{"formula": "Nb4Cr2Al3C3", "sg": "C2/c", "xc": "DFT-r2SCAN", "nearest-neighbour bond length d(Cr–C) [Å]": 2.06, "nearest-neighbour bond length d(Nb–C) [Å]": 2.14, "nearest-neighbour bond length d(Cr–Al) [Å]": 2.74}
{"formula": "Zr3Fe", "sg": "Pnma", "xc": "DFT-r2SCAN", "nearest-neighbour bond length d(Zr–Fe) [Å]": 2.48}
{"formula": "LaIrSi", "sg": "P6_3/mmc", "xc": "DFT-r2SCAN", "nearest-neighbour bond length d(Ir–Si) [Å]": 2.38, "nearest-neighbour bond length d(La–Ir) [Å]": 3.26}
{"formula": "Li2Tl", "sg": "Cmcm", "xc": "DFT-r2SCAN", "nearest-neighbour bond length d(Li–Tl) [Å]": 2.81, "closest Li–Li contact distance [Å]": 2.85}
{"formula": "CaYAg2Ga4", "sg": "Amm2", "xc": "DFT-r2SCAN", "closest Ga–Ga contact distance [Å]": 2.56, "nearest-neighbour bond length d(Ag–Ga) [Å]": 2.74, "nearest-neighbour bond length d(Y–Ga) [Å]": 3.05, "nearest-neighbour bond length d(Ca–Ag) [Å]": 3.06}
{"formula": "K2MnSnI6", "sg": "R-3", "xc": "r2SCAN+U+rVV10", "nearest-neighbour bond length d(Mn–I) [Å]": 2.91, "nearest-neighbour bond length d(Sn–I) [Å]": 3.15, "nearest-neighbour bond length d(K–I) [Å]": 3.46}
{"formula": "Ca2PtSn3", "sg": "Cm", "xc": "DFT-r2SCAN", "nearest-neighbour bond length d(Pt–Sn) [Å]": 2.65, "nearest-neighbour bond length d(Ca–Pt) [Å]": 3.06, "nearest-neighbour bond length d(Ca–Sn) [Å]": 3.28}
{"formula": "NaIn2CrF6", "sg": "Fm-3m", "xc": "r2SCAN+U", "nearest-neighbour bond length d(Cr–F) [Å]": 1.92, "nearest-neighbour bond length d(Na–F) [Å]": 2.28, "nearest-neighbour bond length d(In–F) [Å]": 2.98}
{"formula": "Cs6TlSb3", "sg": "P2_1/m", "xc": "r2SCAN+rVV10", "nearest-neighbour bond length d(Tl–Sb) [Å]": 2.81, "nearest-neighbour bond length d(Cs–Sb) [Å]": 3.73, "closest Cs–Cs contact distance [Å]": 3.76}
{"formula": "SrAgIn4", "sg": "Cmcm", "xc": "DFT-r2SCAN", "nearest-neighbour bond length d(Ag–In) [Å]": 2.80, "closest In–In contact distance [Å]": 3.02, "nearest-neighbour bond length d(Sr–In) [Å]": 3.30}
{"formula": "C7H6ClNS", "sg": "P2_1/c", "xc": "r2SCAN+rVV10", "nearest-neighbour bond length d(H–N) [Å]": 1.02, "nearest-neighbour bond length d(C–H) [Å]": 1.08, "nearest-neighbour bond length d(C–N) [Å]": 1.33, "closest C–C contact distance [Å]": 1.38, "nearest-neighbour bond length d(C–S) [Å]": 1.68, "nearest-neighbour bond length d(C–Cl) [Å]": 1.73}
{"formula": "RaAl4", "sg": "I4/mmm", "xc": "DFT-r2SCAN", "closest Al–Al contact distance [Å]": 2.75, "nearest-neighbour bond length d(Ra–Al) [Å]": 3.57}
{"formula": "Zr6BiSb", "sg": "Pm-3", "xc": "DFT-r2SCAN", "closest Zr–Zr contact distance [Å]": 2.80, "nearest-neighbour bond length d(Zr–Sb) [Å]": 3.15, "nearest-neighbour bond length d(Zr–Bi) [Å]": 3.16}
{"formula": "HfZrAuN", "sg": "Cmcm", "xc": "DFT-r2SCAN", "nearest-neighbour bond length d(Hf–N) [Å]": 2.21, "nearest-neighbour bond length d(Zr–N) [Å]": 2.26, "closest Au–Au contact distance [Å]": 2.77}
{"formula": "Y4MgAl2", "sg": "R-3m", "xc": "DFT-r2SCAN", "nearest-neighbour bond length d(Y–Al) [Å]": 3.04, "nearest-neighbour bond length d(Y–Mg) [Å]": 3.23}
{"formula": "La6CoNiIn2", "sg": "P-1", "xc": "DFT-r2SCAN", "nearest-neighbour bond length d(La–Co) [Å]": 2.55, "nearest-neighbour bond length d(La–Ni) [Å]": 2.65, "nearest-neighbour bond length d(La–In) [Å]": 3.44}